Calculated properties

[HISS] LaCuAl3 [Fmm2]: density of states within about 0.4 eV of the Fermi level = 0.229 states/eV per atom
[DFT-HSE06] Cr2Mo6Ti3Zr [R3m], at the lattice parameters of Hf3ZrMo6Cr2: density of states within about 0.4 eV of the Fermi level = 0.467 states/eV per atom
[AM05] AgSO4 [P-1], +3% biaxial strain in the (010) plane, other dimensions held: density of states within about 0.4 eV of the Fermi level = 0.319 states/eV per atom
[DFT-HSE06] Al5B2P2Sb5 [R3m], at the lattice parameters of Al5B2P2As5: density of states within about 0.4 eV of the Fermi level = 0.074 states/eV per atom
[DFT-r2SCAN] PtNi3W [Cm]: density of states within about 0.4 eV of the Fermi level = 0.919 states/eV per atom, highest zone-centre vibration of the computed cell = 249.4 cm⁻¹, energy of mixing from WNi4 and WPt4 in the I4/m structure = -33.69 meV/atom
[optPBE-vdW] Al2ZnZr [P4/mmm]: density of states within about 0.4 eV of the Fermi level = 0.265 states/eV per atom
[r2SCAN+SOC] L12 Pt3Sn [Pm-3m]: density of states within about 0.4 eV of the Fermi level = 0.332 states/eV per atom
[DFT-PBEsol] Pt6W3CrV2 [C2/m] (remark: not the ground state): density of states within about 0.4 eV of the Fermi level = 0.817 states/eV per atom, spin polarisation near the Fermi level = 5.90 %, shear modulus (Hill average) = 157.8 GPa, Young's modulus (Hill average) = 400.3 GPa, highest zone-centre vibration of the computed cell = 246.1 cm⁻¹, largest spin moment on one atom = 1.587 μB
[HISS] PdYMgSi2 [F222]: density of states within about 0.4 eV of the Fermi level = 0.184 states/eV per atom, highest zone-centre vibration of the computed cell = 496.8 cm⁻¹
[DFT-HSE06] CdTi5 [P2/m]: density of states within about 0.4 eV of the Fermi level = 0.854 states/eV per atom, highest zone-centre vibration of the computed cell = 283.7 cm⁻¹
[HSE12] VMoSiGe3 [Cm]: density of states within about 0.4 eV of the Fermi level = 0.273 states/eV per atom, energy of mixing from VMoSi4 and VMoGe4 in the C2/m structure = 16.83 meV/atom
[DFT (LDA)] ZnCuPd2 [P-1]: density of states within about 0.4 eV of the Fermi level = 0.450 states/eV per atom
[rSCAN] Ir3Si [I4/mcm]: density of states within about 0.4 eV of the Fermi level = 0.555 states/eV per atom
[r2SCAN+SOC] SnCuAu [Imm2]: density of states within about 0.4 eV of the Fermi level = 0.332 states/eV per atom
[r2SCAN+rVV10] InCrO2 [R-3m]: density of states within about 0.4 eV of the Fermi level = 0.071 states/eV per atom, spin polarisation near the Fermi level = 8.83 %, largest spin moment on one atom = 2.593 μB
[HISS] NaCl-type GaP: density of states within about 0.4 eV of the Fermi level = 0.392 states/eV per atom, highest zone-centre vibration of the computed cell = 283.8 cm⁻¹